Computed values

formula & symmetry & theory & remark & hole mass (harmonic mean over directions) [m_e] \\
\hline
PuCs$_2$Br$_6$ & P$\bar{3}$m1, No. 164 & PBEsol & doubtful: the gap is so narrow that the bands may be inverted & 3.475 \\
Hg$_3$PbS$_4$ & I$\bar{4}$2m, No. 121 & r²SCAN & - & 1.145 \\
Nb$_2$InK$_3$O$_8$ & P$\bar{3}$m1, No. 164 & AM05 & - & 2.507 \\
NaHg2GaS4 & I-42m & BLYP & - & 0.359 \\
AlGaTeS & P3m1, No. 156 & rev-vdW-DF2 & doubtful & 0.251 \\
InAg$_2$BS$_4$ & I$\bar{4}$, No. 82 & vdW-DF-cx & - & 0.755 \\
scandium orthotantalate & Cmc2$_1$, No. 36 & PBEsol & doubtful & 1.463 \\
TlIn4Cl2Br3 & C2/m & optB88-vdW & doubtful & 0.359 \\
Na$_2$Ca$_2$SbBi & P4mm, No. 99 & HISS+SOC & doubtful & 0.725 \\
AlSc$_5$N$_6$ & Cmmm, No. 65 & r²SCAN & - & 0.348 \\
RbLiHgTe & F-43m & r2SCAN+D3(BJ) & - & 0.576 \\
LiNa$_5$O$_6$ & Cm, No. 8 & r2SCAN+D3(BJ) & doubtful & 4.489 \\
KBa2ReO6 & Fm-3m & vdW-DF-cx & doubtful & 2.352 \\
Na$_3$KS$_4$O$_{10}$ & Pm, No. 6 & PBEsol & doubtful & 5.918 \\
Hf$_3$Sr$_2$BaO$_9$ & P4/mmm, No. 123 & mBEEF & doubtful & 1.395 \\
Li$_5$NI$_2$ & Immm, No. 71 & PBEsol & doubtful & 2.920 \\